DFT results

Ga3O4 (Fd-3m)
functional: CHGNet 0.3.0 (machine-learned potential)
volume: 11.3 Å³/atom

Sn3Si4Ge7 (Cm)
functional: DFT (LDA)
remark: doubtful: it includes the strain energy of another functional's geometry
formation energy: 0.06 eV/atom

Y2SSe2 (P-6m2)
functional: rSCAN
mean electron effective mass: 0.82 m_e

gamma′-Fe4C, FM state
functional: revPBE
density of states within about 0.4 eV of the Fermi level: 0.987 states/eV per atom
spin polarisation near the Fermi level: -50.13 %
largest spin moment on one atom: 2.980 μB